Simulation summary

Compound, Symmetry, System, Method, Remark, Result
Cl solute atom at the [001] symmetric tilt Σ5 (310) grain boundary in face-centred cubic Cu, -, "substituting for Cu 1.6 Å from the boundary plane, one solute atom per 0.81 nm²", r²SCAN, this method missed its lab check, E_seg relative to a substitutional site in bulk Cu (negative if bound) -0.62 eV
otherwise clean Si(001)-2×1, -, "reaction Al(CH3)2* → AlCH3* + CH3* (decomposition of an adsorbed fragment; the group's CH3 moves to a surface Si atom that is three or more bonds from its site, and its Al atom bonds to a surface Si atom that is two bonds from its site) at the two atoms of one dimer (Si-Al(CH3)2 and Si-CH3), 2.36 nm² cell", rev-vdW-DF2//r²SCAN+rVV10, "not checked against measurements; a state with two lone dangling bonds may have a lower, spin-polarized form; the surface rearranged as it relaxed", energy change of the reaction -0.74 eV
the gas-phase reaction InH3 → InH2 + H, -, -, ωB97M-V//PBE0-D3(BJ), not checked against measurements, bond strength as the dissociation enthalpy at T = 298 K 303.3 kJ/mol; reaction free energy at 298 K and 1 bar 268 kJ/mol; reaction free energy at 500 K and 1 bar 243 kJ/mol; reaction free energy at 700 K and 1 bar 217 kJ/mol
bare TiN(100), -, "reaction MoCp2H2 → MoH2(C5H5)* + C5H5* (MoCp2H2 = bis(cyclopentadienyl)dihydridomolybdenum) at a full inhibitor layer of acetylacetone (enol) (bound by Hacac → C5H7O2* + ½ H2; 3.4 per nm²), 1.78 nm² cell, gas at 10 Pa", transition-state theory on r²SCAN+rVV10, "not checked against measurements; a structure isn't fully relaxed; from a constrained structure, not a true saddle; the final products' energy is unknown; with estimated vibrations", "log10 of the net turnover frequency in s⁻¹ at 150 °C, neglecting competing reactions -55.8; log10 of the net turnover frequency in s⁻¹ at 250 °C, neglecting competing reactions -45.3; log10 of the net turnover frequency in s⁻¹ at 350 °C, neglecting competing reactions -38.2"
gaseous RuH2(CO), -, name: carbonyldihydridoruthenium, ωB97M-V without VV10//ωB97X-D3(BJ), -, dipole moment μ 3.97 D
SiClI₃* → SiI₃* + Cl* on the Si-terminated NiSi₂(111) surface, -, -, r²SCAN+rVV10//rev-vdW-DF2, "the same calculation in rev-vdW-DF2 missed its lab check; a lower path, on which other bonds change too, may exist", "Ea from the adsorbed reactant 0.98 eV; apparent activation barrier, referenced to the gas-phase reactant 0.28 eV"
"Si₀.₅Ge₀.₅(100)-(2×1), with one H on each dimer atom, after replacing 0.8 H per nm² by Cl", -, 1.23 nm² cell, r²SCAN+rVV10, one random arrangement of the alloy; this method missed its lab check on level shifts, E_HOMO of the slab (vs. vacuum level) -5.23 eV; CBM of the slab vs. vacuum -3.78 eV
"Hf₀.₅Zr₀.₅O₂:Ti (Pca2₁, Ti on 3.12% of cation sites)", -, "stress-free, one quasi-random Zr16Hf15TiO64 cell, single domain, axis 1 the long one and 3 along the polarization as counted from fluorite", r²SCAN+rVV10, not checked against measurements, elastic constant C11 373 GPa; elastic constant C22 397 GPa; elastic constant C33 385 GPa; elastic constant C23 125 GPa; elastic constant C13 104 GPa; elastic constant C12 141 GPa
antimony-doped 4H-SiC (P6_3mc) with [Sb_C] = 7.6×10²⁰ cm⁻³ (1.56% of that sublattice), -, "periodic array of neutral dopants, site beside 4 Si (hexagonal), at the undoped r2SCAN lattice, site symmetry 3m, no spin-orbit coupling", TASK on r²SCAN geometries, "the same calculation in HSE06 missed its lab check; another form is close in energy, and other methods may prefer it", rigid-band electron optical effective mass of the undoped host at equal carrier density 0.407 m_e; unscreened plasma energy of the undoped host in the rigid-band approximation at the same electron concentration 1.60 eV
GaI → Ga + I (gas phase), -, -, B2GP-PLYP-D3(BJ)//ωB97X-D3(BJ), not checked against measurements, bond dissociation energy (BDE) at 0 K 3.51 eV
monoclinic ZrO2, P21/c, "Ge on Zr's site next to interstitial F, charge -3, atom: O with 1 Ge at 1.94 Å, 2 Zr at 2.07 to 2.12 Å and 1 F at 2.47 Å, 1.9 Å from the defect", r²SCAN ΔSCF, such values missed their lab check, "O 1s binding energy shift with respect to the corresponding site in the pristine bulk -0.68 eV; ΔEB(O 1s) relative to the perfect-crystal O site average -0.91 eV; initial-state component of the oxygen 1s XPS chemical shift, referenced to the same crystallographic site in the defect-free host -0.59 eV; core-hole screening component of the oxygen 1s XPS chemical shift vs. the same crystallographic site in the defect-free crystal -0.09 eV"
intermediate formed when TiBr₄ undergoes gas-phase ligand exchange with AlH₃ to yield TiHBr₃ and AlH₂Br, -, "singlet, with both the old and the new bonds", PW6B95-D3(BJ)//ωB97X-D3(BJ), not checked against measurements, enthalpy change from the free reactants at 298 K -82.0 kJ/mol
Mo, Im3̄m, "isolated [111] wire in vacuum, 2.11 nm in diameter,, 61 atoms per repeat", r²SCAN, this method missed its lab check on elements' work functions, work function 4.43 eV
an extra Al atom in amorphous Zr2Al2O7, -, Fermi level at mid-gap, r²SCAN+rVV10 on r²SCAN geometries, not checked against measurements; a learned potential made the glass, most stable charge state 3 e
amorphous phase of In-Ga-Zn-O with 2:1:1 cation stoichiometry, -, "In atom (bonded to 6 O at 2.07 to 2.32 Å), defect-free, quenched sample 3", LAK on r²SCAN geometries, "such values missed their lab check, which had only other elements; a learned potential made the glass", C_Q(¹¹⁵In) -210 MHz
a-Si₃N₄ surface bearing 4.3 NH₂ groups and 4.3 NH groups per nm², -, "trichloro(cyclopentadienyl)hafnium adsorbed on a full inhibitor layer of acetylacetone (enol) (bound by Hacac + NH2* → C5H7O2* + NH3; 3.4 per nm²), 1.16 nm² cell, gas at 10 Pa", transition-state theory on rev-vdW-DF2//r²SCAN+rVV10, not checked against measurements; one patch of a glass that a learned potential made; the slab has a lower form; with estimated vibrations, "log₁₀ of the equilibrium fractional surface coverage of the undissociated molecule at 250 °C, reactions excluded -7.2"